First-principles data

## Bi6CoO12 [P-1]
r2SCAN results
enthalpy of formation: -1.12 eV atom⁻¹

## BaBr3Cs [R3c]
TASK results
theoretical difference between the minimum direct gap and the fundamental gap with the TASK functional: 0.00 eV

## CoF4Li2 [Imma]
r2SCAN+U results
shear modulus G: 29 GPa
tensile modulus: 75 GPa

## AgTe5 (011) surface [Cmcm]
r2SCAN+rVV10 results
remark: perhaps lowered by a distortion
surface energy σ: 0.36 J/m^2

## CuAu-I-type AsGa2Sb
ensemble Monte Carlo (on r2SCAN's valleys corrected by HSE06) results
electron velocity roll-off from the peak field Ep to 2E_p: 4 %
maximum electron drift velocity: 1.35 10⁷ cm/s
field required for 90% of maximum electron velocity: 1.0 kV/cm
longitudinal electron mobility (∥ E, Monte Carlo): 18000 cm² V⁻¹ s⁻¹
transient electron drift velocity averaged over the initial 50 nm at 100 kV/cm: 4.85 10⁷ cm/s

## In4S4Sn [Pa-3]
Boltzmann equation in r2SCAN results
r2SCAN BTE coherent share of κ_lat at 300 K: 3.74 %
ratio of maximum to minimum directional lattice thermal conductivity at 300 K from the Boltzmann transport equation with the r2SCAN functional: 1.00
300 K lattice thermal conductivity (LTC) in the lowest-κ direction from r2SCAN Boltzmann transport calculations: 4.37 W/(m K)
mean phonon Γ/ω at 300 K (r2SCAN BTE): 1.18 %
mean phonon thermal conductivity at 300 K calculated with the r2SCAN functional: 4.37 W/(m K)

## In2P2Sr [P63/mmc]
r2SCAN+rVV10 results
shear modulus G: 38 GPa
tensile modulus: 94 GPa

## PdTi2V [Fm-3m]
G₀W₀@r2SCAN results
excited-electron lifetime at 2 eV from one-shot GW: 3.6 fs
G0W0 electron inelastic scattering length at 2 eV: 0.8 nm
G0W0 electron inelastic scattering length at 5 eV: 0.6 nm
G0W0 quasiparticle lifetime of holes 2 eV below the Fermi level: 3.1 fs
hot-hole inelastic mean free path λh at 2 eV from one-shot GW: 0.9 nm

## Pa2Pd2Sn [P4/mbm]
r2SCAN results
net magnetization: 0.00 Bohr magnetons per atom

## YZr2N2 [Immm]
r2SCAN results
phonon contribution to the resistivity at T = 300 K along the best-conducting axis: 28.34 micro-ohm cm

## In3O6V [Ia-3], gap: own, wavelength: 589, thickness: 50
r2SCAN+U with independent particles and r2SCAN+U's gap, at long wavelengths results
index of refraction n(λ → ∞) at the independent-particle level: 2.13
independent-particle birefringence Δn in the long-wavelength limit: 0.000

## Cu5Ti (10-10) surface [P-62m]
r2SCAN results
surface energy σ: 1.91 J/m^2

## AgCdCuS4Si [I-4]
HSE06, with r2SCAN's spin-orbit correction results
theoretical photodiode band gap: 2.09 eV

## Ba2OTe [P4/nmm]
r2SCAN results
ρ: 5.37 g/cm³
formation energy with respect to competing phases: -46 meV/atom
cohesive energy Ec: 4.78 eV atom⁻¹

## MnFe4Ga [P-1]
r2SCAN+DMFT at 600 K with a fixed double counting results
visible light transmittance of a 10 nm metal film (DMFT): 20 %
Eg from paramagnetic DMFT optics: 0.0 eV
optical spectral weight ratio SW_DMFT/SW_band (0.5 eV cutoff): 67 %
DMFT absorption coefficient at 5000 nm: 26.9 per μm
DMFT reflectance at 5000 nm: 83 %
solar absorptance αs of a planar surface (DMFT): 36.1 %

## CrB-type GeY [Cmcm]
r2SCAN, with independent particles results
film k at 365 nm: 2.52
film refractive index at 365 nm: 2.90

## O4TiV2 [P-1]
r2SCAN+U results
shear modulus G: 91 GPa
tensile modulus: 231 GPa

## AgRuSn4 [I422]
r2SCAN+rVV10 results
bulk elastic modulus: 104 GPa

## Al2VZn [I4/mmm]
r2SCAN results
ρ: 4.87 g/cm³
formation energy with respect to competing phases: 69 meV/atom
cohesive energy Ec: 3.53 eV atom⁻¹
DOS(EF): 0.41 per eV per atom

## Ni5Si (131) surface [Cmmm]
r2SCAN results
surface energy σ: 2.05 J/m^2

## PdTl2 [I4/mcm]
the Boltzmann equation for a metal (on r2SCAN's electron-phonon coupling, with PBEsol's spin-orbit correction) results
r2SCAN electron mean free path at 300 K, including any spin-orbit correction: 4.8 nm
intrinsic (phonon-limited) resistivity ρe-ph at T = 300 K (r²SCAN plus SOC correction, if any): 40.12 micro-ohm cm
line resistivity at 8 nm linewidth and 300 K (square cross-section, r2SCAN with any spin-orbit coupling correction): 55.6 micro-ohm cm
Drude relaxation time at 300 K (r2SCAN, with any spin-orbit correction): 5.7 fs
electrical resistivity anisotropy ratio (max/min): 1.56
phonon contribution to the resistivity at T = 300 K along the best-conducting axis: 35.33 micro-ohm cm

## ilmenite-type CaO3Sn (0001) surface
r2SCAN+rVV10 results
surface energy σ: 1.10 J/m^2

## HfN [P63/mmc]
r2SCAN results
shear modulus G: 190 GPa
tensile modulus: 464 GPa
experiment: HfN (cubic, Fm-3m): shear modulus = 202 GPa; HfN (rock salt, Fm-3m): Young's modulus = 498 GPa (orientation average from single-crystal elastic constants)

## SSn2Te (101) surface [P21/m]
r2SCAN results
surface energy σ: 0.20 J/m^2